MACE-MPA-0 (machine-learned potential) run on In4CuNi5 (P4/mmm, No. 123) finished: elastic tensor component C44 = 65.43 GPa, Poisson's ratio νH in the Hill approximation = 0.360